{"compound": "an O vacancy with added 2 H near the interface of amorphous HfO2 on amorphous In3GaZn2O8", "system": "0.1 Å into the amorphous HfO2 from interface 1", "method": "HISS", "remark": "one site in one model; shallow levels aren't counted; the passivant doesn't stay bonded at the defect; a nearby site is lower; a lower state of another sort isn't counted", "stable charge state at the a-In3GaZn2O8 VBM [e]": 4, "stable charge state at the CBM of amorphous In3GaZn2O8 [e]": 2}
{"compound": "near-interfacial V_O defect containing 2 added H atoms, a-Al2O3 on a-In3GaZn2O8", "system": "in the amorphous Al2O3, 5.2 Å away from interface 1", "method": "HISS", "remark": "one site in one model; shallow levels aren't counted; the passivant doesn't stay bonded at the defect", "stable charge state at the a-In3GaZn2O8 VBM [e]": 4, "stable charge state at the CBM of amorphous In3GaZn2O8 [e]": 2}